DFT results

[r²SCAN] In1 O4 P1 (space group P3_121), under +1.5% shear between [1-100] and [11-20]: strain energy = 0.096 meV atom⁻¹, shearing stress = 0.107 GPa
[CHGNet 0.3.0 (machine-learned potential)] ZrTiO4 (space group I-4m2), +1.5% uniaxial strain along [001]: strain energy = 0.641 meV atom⁻¹, longitudinal stress in uniaxial tension (+) or compression (−) = 1.049 GPa
[GGA-PBEsol] Na1 Sb1 Se1 Te1, sheet, uniaxial Δa/a0 = +1.2%, with a the shortest lattice vector: strain energy = 0.650 meV atom⁻¹, 2D uniaxial stress σ (positive in tension) = 0.850 N/m
[GGA-PBE] As2 Ga3 P1 (space group Imm2), under uniaxial strain of -1.5% in the [001] direction: strain energy = 1.282 meV atom⁻¹, longitudinal stress in uniaxial tension (+) or compression (−) = -1.190 GPa
[MACE-MPA-0 (machine-learned potential)] Fe4 Mn1 V1 (space group P-6m2), (0001) plane strained biaxially by +3%, remaining dimensions unchanged: strain energy = 20.28 meV atom⁻¹, mean in-plane stress (negative in compression) = 8.616 GPa
[GGA-PBEsol] Be3 O4 Zn1 (space group I-42m), +0.5% isotropic strain within the (001) plane: strain energy = 0.284 meV atom⁻¹, mean in-plane stress (negative in compression) = 1.325 GPa
[SevenNet-l3i5 (machine-learned potential)] Ge6 Si5 Sn1 (space group P3m1), -3% isotropic strain within the (0001) plane: strain energy = 17.95 meV atom⁻¹, mean in-plane stress (negative in compression) = -4.205 GPa
[GGA-PBEsol] Mg3 O4 Zn1 (space group Cmmm), under uniaxial strain of -0.8% in the [010] direction: strain energy = 0.421 meV atom⁻¹, longitudinal stress in uniaxial tension (+) or compression (−) = -1.843 GPa
[PBE+D4] Al2 As1 P1 (space group R3m), under uniaxial strain of -0.75% in the [11-20] direction: strain energy = 0.451 meV atom⁻¹, longitudinal stress in uniaxial tension (+) or compression (−) = -0.907 GPa
[MACE-MPA-0 (machine-learned potential)] O9 Pb3 Ti2 Zr1 (space group P4mm), +2.25% isotropic strain within the (001) plane: strain energy = 4.614 meV atom⁻¹, mean in-plane stress (negative in compression) = 1.256 GPa
[PET-OMat-S (machine-learned potential)] AsAl2BN4 (space group Pm), +0.75% biaxial strain in the (001) plane: strain energy = 1.315 meV atom⁻¹, mean in-plane stress (negative in compression) = 2.838 GPa
[EAM (force field)] Ta2W3 (space group Fmmm), -2% uniaxial strain along [100]: strain energy = 5.655 meV atom⁻¹, longitudinal stress in uniaxial tension (+) or compression (−) = -5.438 GPa
[GGA-PBEsol] monoclinic Cu2SnS3, +2% isotropic strain within the (001) plane: strain energy = 6.473 meV atom⁻¹, mean in-plane stress (negative in compression) = 2.729 GPa
[MACE-MPA-0 (machine-learned potential)] Ga3 O4 (space group Fd-3m), under uniaxial strain of +1.6% in the [001] direction: strain energy = 0.911 meV atom⁻¹, longitudinal stress in uniaxial tension (+) or compression (−) = 1.603 GPa
[PET-OMAD-S+D3(BJ) (machine-learned potential)] Ge1 S2 Se2 Sn1 (space group Pm), under uniaxial strain of +2.4% in the [001] direction: strain energy = 3.727 meV atom⁻¹, longitudinal stress in uniaxial tension (+) or compression (−) = 2.349 GPa
[GGA-PBE] Bi7 Sb1 (space group R3m), under uniaxial strain of -2% in the [0001] direction: strain energy = 1.132 meV atom⁻¹, longitudinal stress in uniaxial tension (+) or compression (−) = -0.505 GPa
[GFN1-xTB (tight binding)] Pt2 S1 Se3, sheet, -2% equibiaxial in-plane strain: strain energy = 6.877 meV atom⁻¹, mean normal membrane stress (tension positive) = -1.441 N/m
[DFT-LDA] As1 F1 Mo1 (space group R3m), +2.25% uniaxial deformation along [1-100], cell otherwise fixed: strain energy = 5.084 meV atom⁻¹, longitudinal stress in uniaxial tension (+) or compression (−) = 4.620 GPa
[PET-OMat-S (machine-learned potential)] Cu3 Fe1 (space group P4/mmm), +2.4% isotropic strain within the (001) plane (remark: doubtful): strain energy = 2.827 meV atom⁻¹, mean in-plane stress (negative in compression) = 1.327 GPa
[PET-OMat-S (machine-learned potential)] Ba2 Hf1 Te4 (space group I4/mmm), +0.8% isotropic strain within the (001) plane: strain energy = 1.040 meV atom⁻¹, mean in-plane stress (negative in compression) = 0.524 GPa
[PET-OMAD-S (machine-learned potential)] TlInSeTe (space group Ima2), +2% biaxial strain in the (010) plane: strain energy = 3.638 meV atom⁻¹, mean in-plane stress (negative in compression) = 0.951 GPa
[rigid-ion Morse (force field)] Mg1 O3 Zn2 (space group P6_3mc), under uniaxial strain of +0.8% in the [1-100] direction: strain energy = 0.213 meV atom⁻¹, longitudinal stress in uniaxial tension (+) or compression (−) = 0.741 GPa
[GGA-PBE] SrCaTiSnO6 (space group I-4), -1% biaxial strain in the (100) plane: strain energy = 2.658 meV atom⁻¹, mean in-plane stress (negative in compression) = -3.241 GPa
[GGA-PBEsol] Au4InAg (space group R3), +1% biaxial strain in the (0001) plane (remark: doubtful): strain energy = 2.134 meV atom⁻¹
[MACE-MPA-0 (machine-learned potential)] Hf1 N6 Nb2 Ti2 Zr1 (space group P3m1), (0001) plane strained biaxially by +2.4%, remaining dimensions unchanged: strain energy = 21.51 meV atom⁻¹, mean in-plane stress (negative in compression) = 12.51 GPa
[PET-OMat-S (machine-learned potential)] Hf4Al2CN (space group P-3m1), -2.4% biaxial strain in the (0001) plane, other dimensions held: strain energy = 20.65 meV atom⁻¹, mean in-plane stress (negative in compression) = -8.951 GPa
[GGA-PBEsol] pyrochlore Cd2Ta2O7, under +6.75% shear between [001] and [110]: strain energy = 16.72 meV atom⁻¹, shearing stress = 6.201 GPa
[SevenNet-0 (machine-learned potential)] wurtzite GaAs (space group P6_3mc), -2.4% uniaxial deformation along [1-100], cell otherwise fixed: strain energy = 4.099 meV atom⁻¹, longitudinal stress in uniaxial tension (+) or compression (−) = -2.324 GPa
[GGA-PBEsol] Ge2 Hf1 O8 Si1 (space group Pm), (001) plane strained biaxially by +1.6%, remaining dimensions unchanged: strain energy = 8.570 meV atom⁻¹, mean in-plane stress (negative in compression) = 8.502 GPa
[GGA-PBE] Ba1 O6 Pb1 Sn2 (space group Pmm2), (100) plane strained biaxially by +2%, remaining dimensions unchanged (remark: doubtful): strain energy = 9.275 meV atom⁻¹
[PBE+D3(BJ)] Hf1 S3 Se1 Sn1 (space group Cm), -2% isotropic strain within the (001) plane: strain energy = 5.858 meV atom⁻¹, mean in-plane stress (negative in compression) = -2.034 GPa
[GFN1-xTB (tight binding)] S2 W1 (space group P6_3/mmc), +3% isotropic strain within the (0001) plane: strain energy = 21.56 meV atom⁻¹, mean in-plane stress (negative in compression) = 6.444 GPa